Formula  Space group  System  Method  Remark  Result  observed
orthorhombic Y3AlO6  #36  -  r2SCAN  -  ε_∞ (r2SCAN) 3.68  -
tetragonal Zr2PdAl2  #127  -  r2SCAN  -  formation energy per atom -0.67 eV per atom  -
orthorhombic TaNb  #65  -  RPBE  -  E_ad of H using RPBE -0.87 eV; RPBE-calculated adsorption energy E_ads for OH -1.558 eV; E_ads(H) − E_ads(OH) (RPBE) 0.69 eV  -
monoclinic In2SnS4  #12  -  HSE06 with spin-orbit coupling where it matters, at 300 K  -  valence-band DOS effective mass m_d* from HSE06 1.24 m₀  -
orthorhombic Ag2S (disilver sulfide)  #63  -  r2SCAN+rVV10  -  bulk modulus 46 GPa  -
monoclinic Y15RuO16(O2)8  #8  -  r2SCAN  -  bulk modulus 155 GPa  -
Pr3NbO4Br6  P63/m  (10-10) surface  r2SCAN+rVV10  4f levels left out  semi-local DFT electron affinity (EA) 5.23 eV; depth of the valence band maximum below the vacuum level in semilocal DFT 7.98 eV  -
Ta6Mo5Pt  Immm  (001) surface  RPBE  on the Ta2MoPt side of (001), C next to Mo, H to Mo and Ta  RPBE activation energy for CH4 dissociation from the gas phase 0.90 eV; RPBE transition-state energy for CH4 dissociation 0.90 eV  -
monoclinic Ga3AlN4  #6  -  a search for surface states (r2SCAN)  may differ on a face or cut of like energy  theoretical in-gap extent of unoccupied surface states below the bulk CBM 0.31 eV; theoretical in-gap extent of occupied surface states above the bulk VBM 0.18 eV; theoretical part of the energy gap E_g taken up by surface states 0.49 eV  -
HeTa54  P-4m2  no spin  r2SCAN  -  formation energy per atom 0.06 eV per atom  -
trigonal Ti5Mn7  #164  -  r2SCAN  -  bulk modulus 63 GPa  -
tetragonal SrNiSn3 (213)  #107  spin-restricted  r2SCAN  -  specific surface energy 0.73 J/m2  -
monoclinic CuAuTe4  #13  -  r2SCAN+rVV10  -  density ρ 7.95 g/cm^3; formation energy with respect to competing phases -11 meV per atom; E_coh per atom 3.03 eV per atom; DOS(E_F) 0.07 per eV per atom  CuAuTe4 (kostovite): density 8.43 g/cm³
hexagonal Ta2SiC  #194  Ca as a dilute alloying solute  r2SCAN  -  Ca solution enthalpy 1.03 eV; calcium solution energy E_sol at saturation 2.03 eV; Ca impurity relaxation volume Ω_rel 7.5 Å³  -
CoAl7Si8O28  P1  -  r2SCAN  -  volume per atom 10.6 Å³/atom  -
monoclinic Mn6BP  #5  -  r2SCAN  -  bulk modulus 99 GPa  -